## subsurface interstitial Si under the Pd(111) surface, 1.7 Si atoms/nm², most stable site 2.15 to 4.3 Å deep
rev-vdW-DF2 results
remark: this method missed its lab check on pure metals; metastable, as a structure with a displaced host atom lies lower
absorption energy (Si taken from solid Si, negative if exothermic): -0.61 eV
ΔE relative to on-surface Si: 0.72 eV

## F absorbed interstitially beneath the Si-terminated (10-11) surface of hexagonal MoSi2, 1.4 F atoms/nm², most stable site up to 2.15 Å deep
BEEF-vdW on rescaled rev-vdW-DF2 geometries results
remark: the same calculation in rev-vdW-DF2 missed its lab check on pure metals
energy of absorption per F atom from HF gas, releasing ½ H2 gas (negative for exothermic uptake): 3.51 eV
ΔE relative to on-surface F: 4.72 eV

## subsurface interstitial F under the Ru/Si-terminated CsCl-type RuSi(110) surface, 1.4 F atoms/nm², most stable site 2.15 to 4.3 Å deep
rev-vdW-DF2 results
remark: this method missed its lab check on pure metals
energy of absorption per F atom from HF gas, releasing ½ H2 gas (negative for exothermic uptake): 4.06 eV
ΔE relative to on-surface F: 4.97 eV

## F absorbed interstitially just beneath the NiSi(010) surface with Ni/Si termination, axes b < a < c, 1.7 F atoms/nm², most stable site 2.15 to 4.3 Å deep
r²SCAN+rVV10 on rescaled rev-vdW-DF2 geometries results
remark: the same calculation in rev-vdW-DF2 missed its lab check on pure metals
energy of absorption per F atom from HF gas, releasing ½ H2 gas (negative for exothermic uptake): 2.91 eV
ΔE relative to on-surface F: 4.65 eV

## atomic fluorine incorporated interstitially just below the (111)-oriented Mo surface, 1.9 F atoms/nm², most stable site up to 2.15 Å deep
RPBE on rescaled rev-vdW-DF2 geometries results
remark: the same calculation in rev-vdW-DF2 missed its lab check on pure metals
energy of absorption per F atom from HF gas, releasing ½ H2 gas (negative for exothermic uptake): 3.87 eV
ΔE relative to on-surface F: 5.14 eV

## atomic carbon incorporated interstitially just below the (0001)-oriented Ti surface, 1.9 C atoms/nm², most stable site 2.15 to 4.3 Å deep
RPBE on rescaled rev-vdW-DF2 geometries results
remark: the same calculation in rev-vdW-DF2 missed its lab check on pure metals; magnetic, but relaxed without spin
C absorption energy relative to CH4(g) − 2 H2(g) (negative if exothermic): -0.31 eV
ΔE relative to on-surface C: -1.13 eV

## atomic fluorine incorporated interstitially just below the (10-11)-oriented Ru surface, 1.5 F atoms/nm², most stable site up to 2.15 Å deep
r²SCAN+rVV10 on rescaled rev-vdW-DF2 geometries results
remark: the same calculation in rev-vdW-DF2 missed its lab check on pure metals
energy of absorption per F atom from HF gas, releasing ½ H2 gas (negative for exothermic uptake): 5.98 eV
ΔE relative to on-surface F: 6.74 eV

## subsurface interstitial F under the ferromagnetic Co(0001) surface, 2.1 F atoms/nm², most stable site 2.15 to 4.3 Å deep
rev-vdW-DF2 results
remark: this method missed its lab check on pure metals
energy of absorption per F atom from HF gas, releasing ½ H2 gas (negative for exothermic uptake): 4.03 eV
ΔE relative to on-surface F: 4.65 eV

## P absorbed interstitially just beneath the TiSi(210) surface with Si/Ti termination, axes b < c < a, 1.0 P atoms/nm², most stable site 2.15 to 4.3 Å deep
rev-vdW-DF2 results
remark: this method missed its lab check on pure metals; metastable, as a structure with a displaced host atom lies over 1 eV lower
E_abs = E(host + P) − E(host) − [E(PH3, gas) − 3/2 E(H2, gas)]: 2.01 eV
ΔE relative to on-surface P: 3.11 eV

## C absorbed interstitially below the TiN(100) surface, 1.4 C atoms/nm², most stable site up to 2.15 Å deep
rev-vdW-DF2 results
remark: this method missed its lab check on pure metals; a host atom moved far off its site
C absorption energy relative to CH4(g) − 2 H2(g) (negative if exothermic): 2.72 eV

## atomic nitrogen incorporated interstitially just below the Sc-terminated (010) facet of ScSi, axes c < a < b, 1.7 N atoms/nm², most stable site 2.15 to 4.3 Å deep
BEEF-vdW on rescaled rev-vdW-DF2 geometries results
remark: the same calculation in rev-vdW-DF2 missed its lab check on pure metals; run without spin, though it may be magnetic
E_abs = E(host + N) − E(host) − [E(NH3, gas) − 3/2 E(H2, gas)]: 0.04 eV

## N absorbed interstitially just beneath the RuAl(110) surface with Al/Ru termination, 1.3 N atoms/nm², most stable site up to 2.15 Å deep
BEEF-vdW on rescaled rev-vdW-DF2 geometries results
remark: the same calculation in rev-vdW-DF2 missed its lab check on pure metals
E_abs = E(host + N) − E(host) − [E(NH3, gas) − 3/2 E(H2, gas)]: 1.50 eV
ΔE relative to on-surface N: 1.38 eV

## atomic phosphorus incorporated interstitially just below the (111)-oriented Pt surface, 2.1 P atoms/nm², most stable site 2.15 to 4.3 Å deep
BEEF-vdW on rescaled rev-vdW-DF2 geometries results
remark: the same calculation in rev-vdW-DF2 missed its lab check on pure metals; a whole plane shifted sideways, so it may depend on the slab's size
E_abs = E(host + P) − E(host) − [E(PH3, gas) − 3/2 E(H2, gas)]: -0.08 eV
ΔE relative to on-surface P: 2.13 eV

## F absorbed interstitially just beneath the CoSi2(110) surface with Co/Si termination, 1.2 F atoms/nm², most stable site up to 2.15 Å deep
BEEF-vdW on rescaled rev-vdW-DF2 geometries results
remark: the same calculation in rev-vdW-DF2 missed its lab check on pure metals
energy of absorption per F atom from HF gas, releasing ½ H2 gas (negative for exothermic uptake): 2.95 eV
ΔE relative to on-surface F: 4.14 eV

## atomic silicon incorporated interstitially just below the (100)-oriented W surface, 1.2 Si atoms/nm², most stable site 2.15 to 4.3 Å deep
r²SCAN+rVV10 on rescaled rev-vdW-DF2 geometries results
remark: the same calculation in rev-vdW-DF2 missed its lab check on pure metals; metastable, as a structure with a displaced host atom lies over 1 eV lower
absorption energy (Si taken from solid Si, negative if exothermic): 7.40 eV
ΔE relative to on-surface Si: 9.74 eV

## atomic sulfur incorporated interstitially just below the Si-terminated (011) facet of PtSi, axes b < a < c, 1.3 S atoms/nm², most stable site 2.37 to 4.73 Å deep
rev-vdW-DF2 results
remark: this method missed its lab check on pure metals; metastable, as a structure with a displaced host atom lies lower
absorption energy (S referenced to gas-phase H2S − H2, negative = exothermic): 3.36 eV
ΔE relative to on-surface S: 4.33 eV